Calculated properties

| crystal | symmetry | method | theoretical minimum direct band gap [eV] |
|---|---|---|---|
| rhombohedral KPbSeI | R3m, no. 160 | PBE0 | 3.684 |